DFT results

crystal  system  theory  result
gaseous [Cu(triaz)]2  triaz: 1,3-diisopropyltriazenido  PBE0-D3(BJ)  dipole moment 0.00 D; HOMO energy -5.52 eV; calculated HOMO-LUMO gap 4.50 eV; zero-point energy 1078.8 kJ/mol; standard entropy at 298 K 705 J/(mol K); harmonic wavenumber of the strongest infrared band 1512 cm-1
an isolated pair of neutral B and Pb atoms  lowest electronic state found, positive if the Pb end is positive  scalar-relativistic r2SCAN  dipole moment (0.5 Å apart) -1.08 D; dipole moment (0.6 Å apart) -1.67 D; dipole moment (0.7 Å apart) -0.74 D; dipole moment (0.8 Å apart) -0.14 D; dipole moment (0.9 Å apart) 0.42 D; dipole moment (1 Å apart) 0.91 D
gaseous ZrCpMe3  name: (cyclopentadienyl)trimethylzirconium  ωB97M-V without VV10//ωB97X-D3(BJ)  dipole moment 1.36 D
gaseous Mo(OEt)  name: ethoxomolybdenum  ωB97M-V without VV10//ωB97X-D3(BJ)  dipole moment 1.71 D
gaseous Ca(acnac)2  acnac: 4-methylamino-3-penten-2-onato  PBE0-D3(BJ)  dipole moment 2.31 D; HOMO energy -5.66 eV; calculated HOMO-LUMO gap 4.86 eV; zero-point energy 800.4 kJ/mol; standard entropy at 298 K 633 J/(mol K); harmonic wavenumber of the strongest infrared band 1567 cm-1
gaseous CH3BCl5NSi (SMILES CN(B(Cl)Cl)[Si](Cl)(Cl)Cl)  from the crystal with space group P21/m, 2 formula units per primitive cell  rev-vdW-DF2  dipole moment 1.91 D; lowest harmonic wavenumber 38 cm-1; mean B-Cl bond length 1.766 Å; mean Si-Cl bond length 2.041 Å; mean B-N bond length 1.416 Å; mean Si-N bond length 1.751 Å
an isolated pair of neutral O and W atoms  lowest electronic state found, positive if the W end is positive  scalar-relativistic r2SCAN  dipole moment (0.2 Å apart) -2.67 D; dipole moment (0.25 Å apart) -3.46 D; dipole moment (0.3 Å apart) -3.99 D; dipole moment (0.35 Å apart) -1.74 D; dipole moment (0.4 Å apart) -0.34 D; dipole moment (0.45 Å apart) -0.01 D
gaseous Mn(guan)2  guan: N,N'-diisopropyl-2-dimethylamidoguanidinato  PBE0-D3(BJ)  dipole moment 0.27 D; HOMO energy -5.39 eV; calculated HOMO-LUMO gap 5.11 eV; zero-point energy 1520.1 kJ/mol; standard entropy at 298 K 839 J/(mol K); harmonic wavenumber of the strongest infrared band 1527 cm-1